DFT results

At the MACE-MPA-0+D3(BJ) (machine-learned potential) level, ordered In0.5Ga0.5S (P3m1) (remark: without LO-TO splitting) shows a top optical phonon of 324 cm⁻¹.
According to HSE06@PBE, Se at the S position in S2 Sn1 (I41/amd) (1 in 16) has a calculated widest gap near the Fermi level of 1.847 eV and a calculated gap between filled and empty levels of 1.847 eV. Experiment gives S2 Sn1 (P-3m1) a band gap of 2.1 eV (n-type).